At the GGA-PBEsol level, ScZn$_{2}$PN$_{4}$ [I$\bar{4}$] (at the lattice parameters of Zn$_{2}$GaPN$_{4}$) shows a mean nearest-neighbour distance of 1.776 Å and a ⟨d⟩ from the Sc site to its 4 NNs of 2.024 Å. At the GGA-PBEsol level, ordered Ge$_{0.5}$Si$_{0.5}$O$_{2}$ [I4$_{1}$md] (+3% isotropic strain within the (001) plane) shows a lowest ω$_{opt}$(Γ) (< 0 if imaginary) of 182.5 1/cm, an average ε$_{∞}$ of 3.972, an orientationally averaged refractive index in the long-wavelength limit of 1.993 and a birefringence Δn (n$_{e}$ − n$_{o}$) of 0.051. According to GGA-PBEsol, Mo$_{5}$NbTi [Fmm2] (-0.5% axial strain in the [010] direction) has a calculated bandgap energy of 0.00 eV. At the SevenNet-0+D3(BJ) (machine-learned potential) level, MgCa$_{4}$SrS$_{6}$ [C2/m] shows a cell volume per atom of 22.3 Å3/atom. According to r²SCAN, chalcopyrite SnZnAs$_{2}$ (+2.4% axial strain in the [110] direction) has a strain energy per atom of 4.032 meV per atom and a stress along the uniaxial loading direction (positive for tension) of 2.130 GPa. At the r²SCAN level, Au3GaTe4 [I-42m] shows a formation energy of -0.13 eV/atom. According to r²SCAN, LaRhPdSbAs [P4/nmm] (-4.5% biaxial strain in the (001) plane) has an out-of-plane strain ε$_{⊥}$ for the (001) orientation of 5.483 %. According to r²SCAN, La3CP [Cmcm] has a bulk modulus B of 58 GPa. According to PET-OMat-S (machine-learned potential), Cs2RbIrF6 [I4/m] has a C$_{44}$ of 1.17 GPa and a Poisson's ratio (Hill) of 0.406. According to r²SCAN, Pd$_{2}$ScMg [Cmmm] has a cell volume per atom of 16.9 Å3/atom. At the LDA level, HgSe [I4/mmm] shows a calculated bandgap energy of 0.00 eV. Experiment gives HgSe (F-43m) a band gap of 0.0 eV (zero-gap material). According to SevenNet-l3i5 (machine-learned potential), PbZnO$_{3}$ [R32] has a formation energy of -1.03 eV/atom. According to r²SCAN, Mn$_{3}$TaZr$_{2}$ [P4/mmm] (remark: doubtful: the cells may be in different spin or electronic states, so their differences needn't come from the stated change) has an electronic DOS in a window of about ±0.2 eV centered on the Fermi energy of 1.158 states/eV per atom. According to rev-vdW-DF2, Sn2SBr2 [R-3m] has a direction-averaged hole mass m$_{h}$ (harmonic mean) of 0.361 m_0, a G$_{VRH}$ of 11.85 GPa, a VRH Young's modulus of 30.44 GPa, a C$_{11}$ of 49.35 GPa and a C$_{12}$ of 15.91 GPa. At the LDA level, SnW$_{3}$ [Pm$\bar{3}$n] shows a cell volume per atom of 16.1 Å3/atom. According to rev-vdW-DF2, IrRuSc$_{4}$ [I422] (external pressure of 4 GPa) has a cell volume per atom of 19.0 Å3/atom.